First-principles data

At the r²SCAN+U level, Mg2TiO2(BO3) (Pbam) shows a hole mass (along c) of 9.7 m_e.
According to r2SCAN meta-GGA, AcGaRuO6 (No. 163) has a hole mass (in the ab plane) of 8.5 m_e and a hole mass (along c) of 8.0 m_e.